Computed values

Task: estimate the DFT (PBEsol) result for Sb substituting for Ge (Sb_Ge) in GeO2 (No. 82) (1/12 substitution).
Answer: net spin moment of the cell 1 μB and largest spin moment on one atom 0.215 μB

Q: What does rev-vdW-DF2 give for Ti3Se3S2Te (Cm)?
A: The energy of formation is -1.19 eV per atom.